1. Tl5AsS4 (Cm): GGA-PBEsol calculated density 7.16 g cm⁻³
2. V3Ga2B4 (P-6m2): GGA-PBE ΔE_f -0.60 eV per atom
3. Be3As2 (I4_1/acd): r²SCAN ΔE_f -0.17 eV per atom
4. Tl2ReF6 (Fm-3m): r2SCAN+rVV10 modulus of elasticity in shear 7 GPa, tensile modulus 20 GPa
5. Ac2Pt3Si (P6/mmm): r²SCAN calculated density 12.22 g cm⁻³, energy of cohesion 5.98 eV per atom, density of states at the Fermi level 0.623 per eV per atom
6. Sc2TiFe2Si3 (Cmcm): GGA-PBE average volume per atom 15.1 Å³/atom
7. Ca2Ag(PO4)2 (P-1): r²SCAN average volume per atom 13.4 Å³/atom
8. RbTbCdTe3 (Cmcm): r²SCAN ΔE_f -1.29 eV per atom
9. SnV2TcO8 (C2/m): r2SCAN+U magnetic moment 0.42 μB/atom
10. Ca3Ni5Ga (C2/c): r²SCAN calculated density 5.69 g cm⁻³, energy relative to the most stable decomposition products 15 meV/atom, energy of cohesion 3.82 eV per atom, density of states at the Fermi level 0.41 per eV per atom
11. Ba8(O2)9 (Immm): r²SCAN computed smallest direct band-gap energy E_g,dir 0.53 eV
12. MnCr4VS8 (P2/m): r²SCAN computed band-gap energy 0.97 eV
13. EuTa2B6 (Immm): r²SCAN magnetic moment 0.00 μB/atom
14. Ag2WBr6 (C2/m): r2SCAN+rVV10 (remark: the magnetic order is undecided) magnetic moment 0.22 μB/atom
15. Sc3Ni4Sb3 (P3m1): GGA-PBE magnetic moment 0.00 μB/atom
16. MnTeO3 (Pnma): r²SCAN calculated density 5.91 g cm⁻³, energy relative to the most stable decomposition products 91 meV/atom, energy of cohesion 4.24 eV per atom